Computed values

Al5Ga3Ge4O20 [P1] | LAK (remark: doubtful: it includes the strain energy of another functional's geometry) | E_mix (ref. Ga2GeO5 and Al2GeO5, both Pnnm) 2.839 meV per atom